compound, space group, system, theory, remark, highest phonon wavenumber at q = 0 (without LO–TO splitting) [cm^-1]
Cd2YSi2, I4/mmm, -, PBEsol, without LO-TO splitting, 429
CaNaRb₂F₆, "Fm3̄m, No. 225", at 6 gigapascals, PET-MAD-S 1.6 (machine-learned potential), without LO-TO splitting, 513
HgMgNa₂F₆, "R3, No. 146", under uniaxial strain of +1% in the [11̄00] direction, PBEsol, without LO-TO splitting, 446
VPd2Au, P4/mmm, -0.75% uniaxial strain along [100], HSE06, without LO-TO splitting, 267
HgCd₃Te₄, "P4̄3m, No. 215", -, PBEsol, without LO-TO splitting, 147
thortveitite-type scandium pyrogermanate, -, "(100) biaxial strain, ε = -1.5%", r2SCAN, without LO-TO splitting, 1036
SnRu₂Zr, "Fm3̄m, No. 225", "(001) biaxial strain, ε = +1%", MACE-MPA-0 (machine-learned potential), without LO-TO splitting, 210
Rh₂W₃Ta, "Cmmm, No. 65", -, PET-OMat-S (machine-learned potential), without LO-TO splitting, 210
Zn6S5O, Pm, -, SevenNet-0 (machine-learned potential), without LO-TO splitting, 378
AgHSe, Aem2, -, PET-OMat-S+D3(BJ) (machine-learned potential), without LO-TO splitting, 2256
ZrHfP₂S₂, "Imm2, No. 44", -, PET-MAD-S 1.6 (machine-learned potential), without LO-TO splitting, 383
NaRb₂AsBr₂Cl₄, "I4/mmm, No. 139", in the unit cell of Cs₂NaAsBr₂Cl₄, PBEsol, without LO-TO splitting, 258
AgCuGa2Te3S, Cm, "+3% biaxial strain in the (001) plane, other dimensions held", r2SCAN, without LO-TO splitting, 271
Ti₃HfS₃Se₅, "P3m1, No. 156", -, HSE06+D3(BJ), without LO-TO splitting, 380
LaHfCu2, P4/mmm, on the lattice of LaHfRh2, PBEsol, without LO-TO splitting, 159
half-Heusler BiRhHf, -, -, r2SCAN, without LO-TO splitting, 186